Formula, Symmetry, Theory, Remark, Heat of formation [eV per atom], observed
MnNi₆Zn, P4/mmm, r2SCAN, -, -0.16, -
Ba₄AsCl₅, Immm, PBEsol, -, -2.25, -
U₂NiZnSn₂, P6̄m2, r2SCAN, doubtful, -0.20, -
LuFeZn4, F-43m, r2SCAN, -, -0.13, -
Fe3Mn2Pt4Ni3, P2/m, r2SCAN, not the ground state; doubtful: it includes the strain energy of another functional's geometry, -0.28, -
MnAuCu, I4mm, PET-OMat-S (machine-learned potential), -, -0.06, -
GaAl₂C, R3̄m, PBEsol, -, 0.01, -
SnReSe4, P2/m, r2SCAN, doubtful: it includes the strain energy of another functional's geometry, -0.26, -
Pb₃Cd₂Se₅, R3̄m, optPBE-vdW, doubtful: it includes the strain energy of another functional's geometry, -0.55, -
MoCoGaC, P3̄m1, HSE06, -, 0.05, -
Ge₃Sc₂Se₂Te₄, R3m, rev-vdW-DF2, -, -0.62, -
SrSn2Te3, Immm, r2SCAN, -, -0.82, -
Bi2Te3-type In₂Te₃, -, r2SCAN+rVV10, -, -0.37, In2Te3 (F-43m): formation enthalpy -191.7 kJ/mol
Al₃MoRu₂, P4/mmm, HSE06, doubtful: it includes the strain energy of another functional's geometry, -0.61, -
Ag₅F₄I, I4/m, MS0, doubtful: it includes the strain energy of another functional's geometry, -0.78, -
In₆AlSb₇, R3m, BEEF-vdW, -, -0.10, -